PBE predicts that germanium at the arsenic position (Ge(As)) in GaAlNAs (space group P3m1, no. 156) (1 out of 9) has a lattice constant a of 3.599 Å, a lattice constant c of 6.083 Å, a mean distance from the doped site to its 4 nearest neighbours of 2.417 Å and a change in volume per atom of -0.324 %.